Simulation summary

Q: What does r2SCAN meta-GGA give for Zr2Co (I4/mcm)?
A: The absolute value of the spin polarization at EF is 15 %.